{"compound": "NiMnAc2O6", "space_group": "Fm-3m", "system": "transition: Curie", "method": "r2SCAN+U fit to orders, mean field", "mean-field Curie temperature by the fit to orders [K]": 531}